{"compound": "amorphous In-Zn-O with In:Zn = 1:2", "system": "metal atom (of those within 4 Å) whose 1s level changes most at an O vacancy (charge +2)", "method": "HSE06 ΔSCF on r²SCAN geometries", "remark": "not checked against measurements; a learned potential made the glass; some sites include a lasting rearrangement of the glass", "dispersion (1 s.d.) of zinc 2p core-level shifts among the 22 such sites occupied by zinc [eV]": 0.37}
{"compound": "amorphous In-Ga-Zn-O (In:Ga:Zn = 1:1:2)", "system": "metal atom (of those within 4 Å) whose 1s level changes most at an O vacancy (charge +2)", "method": "HSE06 ΔSCF on r²SCAN geometries", "remark": "not checked against measurements; a learned potential made the glass; some sites include a lasting rearrangement of the glass", "dispersion (1 s.d.) of zinc 2p core-level shifts among the 22 such sites occupied by zinc [eV]": 0.29}